Calculated properties

| crystal | symmetry | case | method | remark | result |
|---|---|---|---|---|---|
| bare Pt(111) surface | - | ordered monolayer of the phosphonic acid C6H2F5O3P (R-PO(OH)2 → RPO3H* + ½ H2, R = pentafluorophenyl), surface density 3 molecules per nm², 1 in each cell | BEEF-vdW on rev-vdW-DF2 geometries | this kind of calculation missed its lab check; such changes were mostly too negative | work function change upon coating -0.16 eV |
| O vacancy close to the GaN(0001)/HfO2 interface | - | Ga-face (0001) GaN/a-HfO2 interface 1, 0.8 Å into the HfO2 | HISS | one site in one model; one charge is only metastable; the glass itself may hold the carrier; includes a wider rearrangement of the stack; the same calculation in HSE06 missed its lab check | (0/-1) charge transition level above the VBM of GaN 5.02 eV; (0/-2) charge transition level above the VBM of GaN 4.91 eV |
| one N2 molecule on free-standing graphene with a divacancy | - | - | HSE06-D3(BJ) on r2SCAN+rVV10 geometries | r2SCAN+rVV10 missed its lab check on the few such cases measured; bonds of the sheet break open; the gas bonds to the opening on its way, and may stay there; the molecule splits and forms again on the way; the molecule can also react with the sheet; partly strain, at r2SCAN+rVV10's lattice constant | permeation TS energy (gas-phase reference) 3.09 eV; Ea for membrane permeation (from the physisorbed state) 3.21 eV |
| hydroxylated m-ZrO2(-111) at a bridging OH coverage of 4.5 nm⁻² | - | C atom (bonded to 3 H and N; one of 6 alike) of intact adsorbed HfCp(NMe2)3, adsorption density 0.75 nm⁻² | r2SCAN+rVV10 | partly dissociated, with a bond stretched by over 18%; at best metastable, as a reacted form is lower; a bond of the surface opens | length of the C–H bond 1.09 angstrom; length of the C–N bond 1.47 angstrom; z − z(top heavy atom of the adsorbate-free surface) 1.3 angstrom |
| rutile TiO2 with 1 Sc for Ti and 1 Sb for Ti in 16 formula units | - | lowest arrangement found, stress-free, space group Fmm2, the ideal rutile cell's axes a ≤ b | r2SCAN+rVV10 | not checked against measurements; its symmetry isn't settled | lattice parameter a 4.603 angstrom; b-axis length 4.603 angstrom; lattice parameter c 2.980 angstrom; volume per f.u. 31.57 Å3; largest deviation of α, β or γ from 90° 0.1 ° |
| zircon (ZrSiO4) | - | pair made of a N-for-O substitution and an Y-for-Zr substitution, ground-state structure at each charge state q | hybrid DFT (HSE06) | the pair may not be bound; not checked against measurements | lowest of the three principal elastic dipole components, charge -2, Fermi level pinned to the VBM (positive = lattice dilation) 16.4 eV; median eigenvalue of Pij for q = -2 and EF = Ev (positive = lattice expansion) 16.6 eV; elastic dipole tensor, max. principal value (q = -2, EF at VBM, > 0 for expansion) 22.2 eV |
| monoclinic HfO2 | - | Ta interstitial defect, ground-state structure at each charge state q | DD-r2SCAN | not checked against measurements | relaxation volume of the defect with charge -1, electron chemical potential at the VBM 16.7 Å3; relaxation volume of the defect with charge -1, electron chemical potential at the CBM 15.5 Å3; sensitivity of the defect formation energy to biaxial tensile strain in the (001) plane, charge state -1, electron chemical potential at the VBM -318 meV/%; first derivative of the defect formation energy with respect to tensile strain, [100] uniaxial stress, q = -1, Fermi level pinned at the top of the valence band -200 meV/% |
| aqueous OH⁻ attack breaking the Si-O bond of Si(OSiH3)2(OH)-OH (SiO2 cluster model) | - | associative pathway, 3 additional explicit waters, etchant concentration 1 mol/L | ωB97M-V/SMD//B3LYP-D4 | this method missed its lab check | reactant complex (RC) electronic energy relative to infinitely separated reactants -94.8 kJ/mol; electronic energy of TS1 (Si–O bond formation and H transfer) relative to the separated reactants -42.4 kJ/mol; ΔEel(separated reactants → intermediate adduct) -85.5 kJ/mol; electronic energy ΔEel of the second TS (H transfer with rupture of the Si–O bond) referenced to the infinitely separated reactants -45.6 kJ/mol; ΔE_elec of the product complex vs. separated reactants -92.1 kJ/mol |
| conversion of CH3C(O)OOH and Si(OH)(CH3)(OSiH3)2 to CH3COOH and Si(OH)(OCH3)(OSiH3)2 in an aqueous medium | - | pure water as a continuum only, non-dissociated solutes at 1 mol/L | ωB97M-V/C-PCM//B3LYP-D4 | checked against only a few measurements | free energy of reaction ΔGr (T = 25 °C) -325.2 kJ/mol |
| ScN | Fm-3m | tensile axis ∥ [111], all other σij = 0 | RPBE | not checked against measurements; in r2SCAN an instability sets in before the peak | critical engineering strain εc at peak tensile stress 37.5 % |
| gaseous Cu(acac)(thf) | - | name: (acetylacetonato)(tetrahydrofuran)copper | binary-encounter-Bethe (BEB) theory on Hartree-Fock orbitals with an ωB97M-V threshold | not checked against measurements; its ionization threshold is unsure | peak electron-impact TICS 28.1 Å²; electron impact energy at maximum σ_ion 88 eV |
| bare W(110) | - | C atom (bonded to H, 2 C and Ru; C-C 1.44 to 1.51 Å, C-Ru 2.15 Å; one of 2 alike) of intact adsorbed (benzene)(1,3-cyclohexadiene)ruthenium, coverage 0.88 per nm² | r2SCAN+rVV10 | partly dissociated, with a bond stretched by over 18% | length of the C–H bond 1.09 angstrom; z − z(top heavy atom of the adsorbate-free surface) 3.6 angstrom |
| Si | - | substitutional O, overall spin moment 0 μB when the defect charge is 0, 1 μB when it is -1 | DD-r2SCAN | it has rearranged away from the named sites; such values missed their lab check | vertical photoluminescence energy for electron capture at charge 0 0.20 eV; vertical defect-to-conduction-band transition energy, initial charge -1 0.47 eV; vertical luminescence energy for valence-band hole capture, initial defect charge -1 0.68 eV; vertical absorption energy for exciting a valence band electron to the defect at charge 0 0.95 eV |
| LiF(100) surface | - | ligand transfer F* + SiCl3(CH3) → Cl* + SiFCl2(CH3), which hands Cl to a top Li atom (originally bonded to 5 F), simulation cell with a 1.18 nm² cross-section parallel to the surface | r2SCAN+rVV10 | the product has a lower form | new Cl–Li bond length in the product 2.28 angstrom |
| amorphous HfSiO4 | - | reaction Si-O + H2S → Si-SH + H-O of one molecule with one Si-O bond, at one 1.66 Å bond picked as typical, with the attacked Si bonded to 4 O, and the leaving O to 1 Si and 2 Hf at angles of 100° and 101° to the bond, in the product | r2SCAN+rVV10 | a learned potential made the glass; other bonds change too | Si–O distance (attacked atom to leaving atom) 2.95 angstrom; Si···S separation of the attacked centre and the guest molecule's S 2.12 angstrom; distance between the attacking molecule's sulfur and the transferring hydrogen 2.36 angstrom; distance between the leaving O and the transferred H 0.97 angstrom |
| polar orthorhombic (Pca21) HfO2 with Y on 3.12% of the cation sites and H on 1.56% of the anion sites | - | stress-free, one quasi-random Hf31YO63H cell, uniform polarization reversal through the tetragonal structure | r2SCAN+rVV10 | - | VTS per cation 33.26 Å3; computed electronic band gap (at the transition state) 5.1 eV |
| ligand exchange reaction [Pt(NH2OH)(H2O)3]²⁺ + NH2OH → [Pt(NH2OH)2(H2O)2]²⁺ + H2O in water | - | ligand, in any protonation state: hydroxylamine | ωB97M-V/SMD//B3LYP-D4 with 12 explicit outer waters plus a DLPNO-CCSD(T) correction found without them | the same calculation in ωB97M-V/SMD missed its lab check; the method's mean absolute error on like measurements is 2.3 log units | log10 of the association constant at 25 °C 10.3 |
| isolated Pd atom adsorbed on the clean α-Al2O3(0001) surface | - | - | r2SCAN+rVV10 | this method missed its lab check on metal adatoms | energy change on adsorbing an isolated atom on the surface (negative if bound) -1.839 eV |
| OsAl | Pm-3m | Ir migration by the vacancy mechanism, on Os's site, paired with a vacancy of Os | DFT (r2SCAN) | not checked against measurements | solute–vacancy binding enthalpy at 0 K (positive when the pair is bound) 0.09 eV |
| SiHI2/C6H6-covered tetragonal MoSi2(112) (Si-terminated, 1.8 C6H6/nm²) | - | 1.65 nm² of surface per periodic cell | rev-vdW-DF2 | this method missed its lab check on clean surfaces; an adsorbed state may be short-lived; the clean surface's cell may differ in width | adsorption energy difference from the bare surface (positive if weaker) 0.08 eV |
| beta-Si3N4 | P63/m | Mg on Si's site next to Si on N's site, on the N site with 3 Si neighbours at a mean 1.73 Å, net spin 1 μB at charge +2 and 0 μB at charge +1, in a metastable form at charge +2 | DFT (r2SCAN) | - | generalised configuration coordinate offset ΔQ between the +2 and +1 charge states 1.72 amu^½ Å; max. atomic displacement, +2/+1 0.23 angstrom |
| NiSi2 | Fm-3m | Sb migration by the vacancy mechanism, on Si's site, paired with a vacancy of Si | optB86b-vdW on r2SCAN geometries | not checked against measurements; an upper bound; activation energies built on it missed their lab check | migration energy for three-dimensional diffusion 1.36 eV; maximum saddle-point energy of the dopant-moving jumps, with the lowest dopant–vacancy pair as zero 0.92 eV |
| reactant complex of the gas-phase ligand exchange PtH2(CH3)Cp + BH3 → PtH3Cp + BH2CH3 | - | in the singlet electronic state | ωB97X-D3(BJ) | - | r_B–C (bond formed during the reaction) 3.17 angstrom; B-C MBO (bond formed on reaction) 0.00 |
| NbSi2 | P6222 | Cu diffusion by exchange with a vacancy, substitutional on the Nb site, paired with V_Nb | DFT (r2SCAN) | - | net atomic charge of Cu from Bader analysis, lowest-energy state 0.05 e; μ(Cu) in the lowest-energy state 0 μB; relaxation volume in the lowest-energy state -6.5 Å3; minimum Cu-Si distance in the ground state 2.51 angstrom; minimum Cu-Nb distance in the ground state 3.03 angstrom |